{"formula": "CH3OH on (CH3)3CN-precovered Mo(321) (3.0 (CH3)3CN/nm²)", "case": "1.67 nm² cell", "xc": "rev-vdW-DF2", "remark": "this method missed its lab check on clean surfaces; the layer has a lower arrangement that the search missed; the search may have missed a lower arrangement of the layer; the clean surface's cell may differ in width", "change in E_ads with respect to the pristine surface (positive = less strongly bound) [eV]": 0.16}
{"formula": "Cl adatom on Si-terminated tetragonal MoSi2(112) at a C6H6 precoverage of 1.8 nm⁻²", "case": "1.65 nm² cell", "xc": "optB88-vdW//rev-vdW-DF2", "remark": "the same calculation in rev-vdW-DF2 missed its lab check on clean surfaces; an adsorbed state may be short-lived; the clean surface's cell may differ in width", "change in E_ads with respect to the pristine surface (positive = less strongly bound) [eV]": 0.06}
{"formula": "H2 on EtCp-precovered Ir(211) (2.2 EtCp/nm²)", "case": "1.82 nm² cell", "xc": "optB88-vdW//rev-vdW-DF2", "remark": "the same calculation in rev-vdW-DF2 missed its lab check on clean surfaces; an adsorbed state may be short-lived; it may split as it lands; the clean surface's cell may differ in width", "change in E_ads with respect to the pristine surface (positive = less strongly bound) [eV]": -0.01}
{"formula": "RhCl3 adsorbed on the mixed aluminum/rhodium-terminated (110) face of RhAl already covered with 5.9 chlorine atoms per square nanometer", "case": "1.01 nm² cell", "xc": "rev-vdW-DF2", "remark": "this method missed its lab check on clean surfaces; an adsorbed state may be short-lived; it may split as it lands", "change in E_ads with respect to the pristine surface (positive = less strongly bound) [eV]": 1.45}
{"formula": "H2 on the Ru(10-15) surface at a trimethylenemethane precoverage of 3.0 nm⁻²", "case": "1.35 nm² cell, tmm: trimethylenemethane", "xc": "r2SCAN+rVV10//rev-vdW-DF2", "remark": "the same calculation in rev-vdW-DF2 missed its lab check on clean surfaces; it may split as it lands; the search may have missed a lower arrangement of the layer", "change in E_ads with respect to the pristine surface (positive = less strongly bound) [eV]": 0.33}
{"formula": "NO adsorbed on the Rh(111) surface with 1.9 preadsorbed acetylacetonate ligands per nm²", "case": "1.57 nm² cell, acac: acetylacetonate", "xc": "rev-vdW-DF2", "remark": "this method missed its lab check on clean surfaces; the clean surface's cell may differ in width", "change in E_ads with respect to the pristine surface (positive = less strongly bound) [eV]": -0.07}
{"formula": "Ni(CH2CHCH2)(CH2CCH2) adsorbed on Ni-terminated δ-Ni2Si(100) (axes b < a < c) precovered with 8.6 SiCl per nm²", "case": "1.05 nm² cell", "xc": "rev-vdW-DF2", "remark": "this method missed its lab check on clean surfaces; the surface itself rearranges; the layer rearranges into a lower form than its reference; an adsorbed state may be short-lived; it binds differently on the clean surface", "change in E_ads with respect to the pristine surface (positive = less strongly bound) [eV]": 3.39}
{"formula": "Cu(P(CH3)3)Cp adsorbed on Al-terminated θ-CuAl2(001) precovered with 6.0 C2H5 per nm²", "case": "1.83 nm² cell", "xc": "optB88-vdW//rev-vdW-DF2", "remark": "the same calculation in rev-vdW-DF2 missed its lab check on clean surfaces; the search may have missed a lower arrangement of the layer; it binds differently on the clean surface", "change in E_ads with respect to the pristine surface (positive = less strongly bound) [eV]": 1.14}
{"formula": "SiH2I on NbSi2(10-12) with Si termination and an I precoverage of 5.2 per nm²", "case": "1.53 nm² cell", "xc": "rev-vdW-DF2", "remark": "this method missed its lab check on clean surfaces; the surface itself rearranges; an adsorbed state may be short-lived; a bond is so stretched that an adsorbate may be little more than its pieces; the clean surface was searched harder than the layer", "change in E_ads with respect to the pristine surface (positive = less strongly bound) [eV]": 0.64}
{"formula": "SiH2I adsorbed on Co/Si-terminated CoSi(100) precovered with 1.9 (Cp) per nm²", "case": "1.56 nm² cell", "xc": "optB88-vdW//rev-vdW-DF2", "remark": "the same calculation in rev-vdW-DF2 missed its lab check on clean surfaces; the clean surface's cell may differ in width", "change in E_ads with respect to the pristine surface (positive = less strongly bound) [eV]": 0.07}
{"formula": "Si3H8 adsorbed on Ru/Si-terminated CsCl-type RuSi(110) precovered with 7.2 Cl per nm²", "case": "0.97 nm² cell", "xc": "rev-vdW-DF2", "remark": "this method missed its lab check on clean surfaces; the surface itself rearranges; the layer rearranges into a higher form than its reference, and a lower one may exist; it may split as it lands; an adsorbate has partly split; the clean surface was searched harder than the layer", "change in E_ads with respect to the pristine surface (positive = less strongly bound) [eV]": 1.66}
{"formula": "adsorbed SiH4 on the silicon-terminated (10-12) surface of TaSi2 already bearing 3.9 N(CH3)2 per square nanometer", "case": "1.53 nm² cell", "xc": "rev-vdW-DF2", "remark": "this method missed its lab check on clean surfaces; the layer rearranges into a higher form than its reference, and a lower one may exist; an adsorbed state may be short-lived", "change in E_ads with respect to the pristine surface (positive = less strongly bound) [eV]": 0.57}